When bond cleavage in HCOOH* to yield HCOO* and H* on Rh(111) with an acetylacetonate adlayer of 1.9 ligands nm⁻² (1.57 nm² cell, acac: acetylacetonate) is calculated with rev-vdW-DF2, the r(O···H) of the scissile bond in the transition structure is 1.47 Å, the magnitude of the imaginary frequency at the transition state in the rigid-slab approximation is 686 cm⁻¹, the transition-state net Bader charge of the adsorbate is -0.37 e and the zero-point energy correction to the forward activation energy is -0.20 eV.